Computed values

r²SCAN run on Mg3InGa7 (Cmcm) finished: n(Ga 4p) per atom summed over filled states = 2.3, Ga 4p-band center vs. E_F (occupied states) = -3.55 eV
r²SCAN run on SrMgPt2Zn (I-4m2, tetragonal) finished: n(Pt 5d) per atom summed over filled states = 9.5, Pt 5d-band center vs. E_F (occupied states) = -3.11 eV, n(Zn 3d) per atom summed over filled states = 10, Zn 3d-band center vs. E_F (occupied states) = -7.20 eV
r²SCAN run on SrAgZn2Sn (Imm2, orthorhombic) finished: n(Ag 4d) per atom summed over filled states = 9.9, Ag 4d-band center vs. E_F (occupied states) = -5.05 eV, n(Zn 3d) per atom summed over filled states = 10, Zn 3d-band center vs. E_F (occupied states) = -7.39 eV, n(Sn 5s) per atom summed over filled states = 1.7, Sn 5s-band center vs. E_F (occupied states) = -7.39 eV
r²SCAN run on Ti6RhIr (Cmmm, orthorhombic) finished: n(Ti 3d) per atom summed over filled states = 2.9, Ti 3d-band center vs. E_F (occupied states) = -1.69 eV, n(Rh 4d) per atom summed over filled states = 8.3, Rh 4d-band center vs. E_F (occupied states) = -3.31 eV, n(Ir 5d) per atom summed over filled states = 7.9, Ir 5d-band center vs. E_F (occupied states) = -3.55 eV